HSE06 (partly with r2SCAN force constants) + T-matrix and Boltzmann transport gives Cr on In's site in bixbyite In2O3 in Ia-3 (C2-symmetric In site, neutral, 3 unpaired electrons, 1e20 defects/cm³) (remark: the same calculation in r2SCAN missed its lab check; leaves out scattering by the defect's spin or reorientation) a κ_lat(200 K) of 20.6 W m⁻¹ K⁻¹, a κ_lat(400 K) of 8.98 W m⁻¹ K⁻¹ and a κ_lat(600 K) of 6.06 W m⁻¹ K⁻¹.
HSE06 (partly with r2SCAN force constants) + T-matrix and Boltzmann transport gives a Cd atom occupying a Si lattice site in 4H-CSi in P6₃mc (4H phase, 1×10²⁰ defects/cm³ on Si h sites, +1 charge state, spin moment 3 μ_B each, excluding scattering by free carriers, isotropic average) (remark: the same calculation in r2SCAN missed its lab check on dopants that give free carriers; the defect's scattering is probably a little low; leaves out scattering by the defect's spin or reorientation; from a small supercell, whose images affect the defect strongly) a κ_lat(200 K) of 230 W m⁻¹ K⁻¹, a κ_lat(400 K) of 127 W m⁻¹ K⁻¹ and a κ_lat(600 K) of 91.8 W m⁻¹ K⁻¹.
PBEsol (partly with r2SCAN force constants) + T-matrix and Boltzmann transport predicts that Fe at an interstitial site in c-AsB (1 × 10^20 defects per cm^3, each with charge +1 and 3 unpaired electrons, no phonon scattering by free carriers) (remark: the same calculation in r2SCAN missed its lab check on dopants that give free carriers; leaves out scattering by the defect's spin or reorientation; rough, as its electronic state depends on the k-points; sensitive to a small gap between the defect's levels) has a κ_lat(200 K) of 192 W m⁻¹ K⁻¹, a κ_lat(400 K) of 107 W m⁻¹ K⁻¹ and a κ_lat(600 K) of 82.6 W m⁻¹ K⁻¹.
PBEsol (partly with r2SCAN force constants) + T-matrix and Boltzmann transport predicts that an As atom occupying an O lattice site in monoclinic O₂Zr in P2₁/c (O_3c site, defect charge +5, As relaxed to an interstitial-like position next to the vacated site, n_def = 1×10²⁰ cm⁻³, without scattering by free carriers, averaged over x, y and z) (remark: the same calculation in r2SCAN missed its lab check on dopants that give free carriers; the defect's scattering is probably a little low; the host's anharmonic force constants fit less well than usual) has a κ_lat(200 K) of 9.16 W m⁻¹ K⁻¹, a κ_lat(400 K) of 5.72 W m⁻¹ K⁻¹ and a κ_lat(600 K) of 4.37 W m⁻¹ K⁻¹.